DFT results

We ran r²SCAN+rVV10 on KPaSe4 (potassium protactinium selenide) (Cmme, #67) and found that its principal component of the electric field gradient at the potassium site is -1.34 ×10²¹ V/m², its ηQ(K) is 0.55, its K NQCC (absolute value) is 1.95 MHz and its frequency of the uppermost K NQR line is 1.02 MHz. We ran r²SCAN on Sc3InS6 (scandium indium sulfide) (R3, #146) and found that its principal component of the electric field gradient at the indium site is 2.52 ×10²¹ V/m², its ηQ(In) is 0.00, its In NQCC (absolute value) is 47.0 MHz and its frequency of the uppermost In NQR line is 7.83 MHz. When Ti4Mo2C3Sb3 (C2/c, #15) is calculated with r²SCAN, the principal component of the electric field gradient at the molybdenum site is -1.45 ×10²¹ V/m², the ηQ(Mo) is 0.65, the Mo NQCC (absolute value) is 0.771 MHz and the frequency of the uppermost Mo NQR line is 0.216 MHz. We ran r²SCAN on CaPdAs (P63/mmc) and found that its principal component of the electric field gradient at the calcium site is -0.40 ×10²¹ V/m², its ηQ(Ca) is 0.00, its Ca NQCC (absolute value) is 0.392 MHz, its frequency of the uppermost Ca NQR line is 0.084 MHz, its principal component of the electric field gradient at the arsenic site is -7.07 ×10²¹ V/m² and its ηQ(As) is 0.00. When ordered Ta2.5Nb0.5Pt (P-4m2, #115) is calculated with r²SCAN, the principal component of the electric field gradient at the niobium site is 8.51 ×10²¹ V/m², the ηQ(Nb) is 0.00, the Nb NQCC (absolute value) is 65.8 MHz and the frequency of the uppermost Nb NQR line is 11.0 MHz. When NbCo9Al2 intermetallic (P4/mmm, #123) is calculated with r²SCAN, the principal component of the electric field gradient at the niobium site is 1.22 ×10²¹ V/m², the ηQ(Nb) is 0.00, the Nb NQCC (absolute value) is 9.42 MHz, the frequency of the uppermost Nb NQR line is 1.57 MHz, the principal component of the electric field gradient at the aluminum site is -0.34 ×10²¹ V/m² and the ηQ(Al) is 0.00. We ran r²SCAN on LaYAc2O6 (lanthanum yttrium actinium oxide) (P21/c, #14) and found that its principal component of the electric field gradient at the lanthanum site is 8.07 ×10²¹ V/m², its ηQ(La) is 0.37, its La NQCC (absolute value) is 40.2 MHz, its frequency of the uppermost La NQR line is 8.50 MHz, its principal component of the electric field gradient at the yttrium site is -3.70 ×10²¹ V/m² and its ηQ(Y) is 0.94. We ran r²SCAN on CoAl6Si2 (cobalt aluminum silicide) (P-62m, #189) and found that its principal component of the electric field gradient at the cobalt site is 2.23 ×10²¹ V/m², its ηQ(Co) is 0.00, its Co NQCC (absolute value) is 22.6 MHz, its frequency of the uppermost Co NQR line is 4.85 MHz, its principal component of the electric field gradient at the silicon site is 1.34 ×10²¹ V/m² and its ηQ(Si) is 0.00. We ran r²SCAN+rVV10 on RbAgCdSe2 (rubidium silver cadmium selenide) (Cmme, #67) and found that its principal component of the electric field gradient at the cadmium site is 4.11 ×10²¹ V/m², its ηQ(Cd) is 0.89, its principal component of the electric field gradient at the selenium site is 7.46 ×10²¹ V/m² and its ηQ(Se) is 0.85. We ran r²SCAN on MgHfRh2 intermetallic (P4/mmm, #123) and found that its principal component of the electric field gradient at the magnesium site is 0.02 ×10²¹ V/m², its principal component of the electric field gradient at the hafnium site is 6.34 ×10²¹ V/m², its ηQ(Hf) is 0.00, its Hf NQCC (absolute value) is 517 MHz, its frequency of the uppermost Hf NQR line is 111 MHz and its principal component of the electric field gradient at the rhodium site is -5.24 ×10²¹ V/m². We ran r²SCAN on FeCo4 intermetallic (C2/m, #12) and found that its principal component of the electric field gradient at the iron site is -1.12 ×10²¹ V/m² and its ηQ(Fe) is 0.23. When titanium diarsenide (TiAs2) (C2/m, #12) is calculated with r²SCAN, the principal component of the electric field gradient at the titanium site is -2.21 ×10²¹ V/m², the ηQ(Ti) is 0.47, the Ti NQCC (absolute value) is 13.2 MHz and the frequency of the uppermost Ti NQR line is 2.76 MHz.